Simulation summary

vdW-DF-C09 run on fluorite-type Al₂Cu, neutral Al antisite on the Cu site, supercell of 24 atoms finished: DOS within ~0.4 eV of EF = 0.279 states/eV per atom
DFT (PBE) run on Mg3HgS2Se2 (space group Pmm2), neutral Se-on-Hg antisite, 32-atom cell finished: computed largest spacing between adjacent energy levels near the Fermi level = 1.179 eV, computed HOMO-LUMO gap = 1.179 eV
DFT (PBE) run on monoclinic Si₃CGe₂ (space group #8), P atom occupying a C lattice site (site 1 of 2), 1 out of 6 finished: DOS within ~0.4 eV of EF = 0.140 states/eV per atom
DFT (PBEsol) run on willemite-II silicon nitride, O atom occupying a N lattice site, 1 out of 16 finished: a = 6.474 Å, average of the 3 shortest interatomic distances from the doping site = 1.820 Å, per-atom volume change ΔV/V0 = 0.785 %
DFT (PBE) run on (100)-oriented orthorhombic In₂GaTe₃ surface (space group #71), 4.3 Å thick layer finished: DOS within ~0.2 eV of EF = 0.575 states/eV per atom
LAK run on monoclinic ordered MoS₁.₅Se₀.₅ (space group #11), two-dimensional structure, 1 monolayer (remark: doubtful) finished: electron affinity χ = 3.85 eV
DFT-LDA run on Ni2AsI (space group P-6m2), (11-20) surface, 5.6 Å film finished: WF = 4.37 eV
DFT (r2SCAN) run on orthorhombic BaSrTiPbO₆ (space group #25) (remark: doubtful: the cell and its end members may not have kept one structure) finished: excess enthalpy over a mechanical mixture of P4mm Ba₂TiPbO₆ and P4mm Sr₂TiPbO₆ = 3.466 meV/atom